First-principles data

formula & space group & case & functional & remark & result \\
\hline
SrHOCl & P63mc & (11-20) surface, 6.2 Å film & r2SCAN+D4 & - & electron affinity χ 1.26 eV \\
Cs7RbAs2I2 & Pm & - & PBEsol & - & mixing energy relative to Cs4AsI and Rb4AsI in the R-3m structure -0.965 meV/atom \\
Cd5Hg2Te7 & Cm & point defect As_Te (site 3 of 7), 1 in 21 & HSE06 & - & calculated largest energy gap near the Fermi level 0.768 eV; calculated energy separation between the highest filled and lowest empty states 0.000 eV \\
SnSi4 & C2/c & As substituting for Si (site 2 of 4), 1 in 24 & SevenNet-l3i5 (machine-learned potential) & - & substitutional energy 0.03 eV \\
Ta6WMo5 & C2/m & - & optPBE-vdW & - & density of states within about 0.4 eV of the Fermi energy 0.731 states/eV per atom \\
Nb2S9 & P-1 & point defect Te_S (site 5 of 9), 2.78% Te & RS-DDH & - & calculated largest energy gap near the Fermi level 1.881 eV; calculated energy separation between the highest filled and lowest empty states 1.881 eV \\
Hf3S2Te4 & P3m1 & point defect As_Te (site 1 of 4), 1 in 16 & r2SCAN+SOC & doubtful: it includes the strain energy of another functional's geometry & substitutional energy 0.63 eV \\
SnSi6C4Ge3 & P1 & point defect B_Si (site 1 of 6), 1 in 18 & r2SCAN & - & substitutional energy 1.55 eV \\
Sc2TiZnN & P2/m & point defect In_Zn, 1 in 6 & HSE06 & - & substitutional energy -0.57 eV \\
Hf2TiPt2NiAl3 & Amm2 & - & PBEsol & - & density of states within about 0.4 eV of the Fermi energy 0.469 states/eV per atom; isotropic shear modulus μ (Hill approximation) 74.72 GPa; polycrystalline Young's modulus (Hill) 195.0 GPa; maximum phonon frequency at Γ (simulation cell) 326.7 1/cm; Poisson's ratio (Voigt–Reuss–Hill average) 0.305; v_L (polycrystal) 4.977 km s⁻¹ \\
AuGeP2 (110) surface & I-42d & 5.9 Å film & r2SCAN & - & average nearest-neighbour interatomic distance 2.323 Å; z_max − z_min of the slab's atomic positions 4.338 Å; min. internuclear distance 2.254 Å \\
Cd5SeTe4 (100) surface & I-4m2 & 4.5 Å film & MACE-MPA-0 (machine-learned potential) & - & surface formation energy 0.15 J m⁻² \\
ScAuIn5 & P4/mmm & Al substituting for In (11-fold site), 1 in 20 & r2SCAN+rVV10 & - & substitutional energy 0.12 eV \\
V2Ga & - & (110) slab, about 11 Å thick, with Ge for the outermost Ga & r2SCAN & - & density of states within about 0.2 eV of the Fermi energy 0.685 states/eV per atom; near-E_F spin polarization 16.40 %; maximum atom-resolved spin moment 1.521 μ_B \\
Ta2Nb4Al7 & R-3m & - & PBEsol & - & density of states within about 0.4 eV of the Fermi energy 0.597 states/eV per atom; mixing energy relative to Ta6Al7 and Nb6Al7 in the R-3m structure 4.072 meV/atom \\
Ti8Pb3SiN4 & R-3m & - & MACE-MPA-0 (machine-learned potential) & - & elastic tensor component C44 50.81 GPa; maximum phonon frequency at Γ (simulation cell) 509.9 1/cm; mixing energy relative to Ti2PbN and Ti2SiN in the R-3m structure 32.45 meV/atom; Poisson's ratio (Voigt–Reuss–Hill average) 0.291; v_L (polycrystal) 5.405 km s⁻¹; v_t (polycrystal) 2.935 km s⁻¹ \\
Sc2Ir3Ga & P-3m1 & - & OFR2 & - & density of states within about 0.4 eV of the Fermi energy 0.233 states/eV per atom \\
Sr3TiAl2O9 & P-3m1 & point defect Sn_Al, 1 in 6 & PBEsol & - & density of states within about 0.4 eV of the Fermi energy 0.507 states/eV per atom \\
Zr2WMoS8 & Pmm2 & neutral point defect V_S (next to 2 Mo and 1 Zr), 24-atom cell, from the pure elements & HSE06+D3(BJ) & doubtful: it includes the strain energy of another functional's geometry & ΔE_f 2.73 eV \\
Co2Pd3Ni3 & Cm & point defect Cu_Pd (next to 4 Co, 5 Ni and 3 Pd), 1 in 9 & HSE06 & doubtful: it includes the strain energy of another functional's geometry & substitutional energy 0.69 eV \\
MgCd3S3Se & P3m1 & neutral point defect V_S (site 1 of 3), 32-atom cell & HSE06 & - & calculated largest energy gap near the Fermi level 2.129 eV; calculated energy separation between the highest filled and lowest empty states 2.129 eV \\
Zr6B2CS3 (100) surface & C2/m & 7.5 Å film & r2SCAN & - & surface formation energy 1.27 J m⁻² \\
NbGe & P213 & - & PBEsol & - & enthalpy of formation -0.44 eV atom⁻¹ \\
K2RuBr6 & C2/m & - & r2SCAN & - & maximum atom-resolved spin moment 1.516 μ_B \\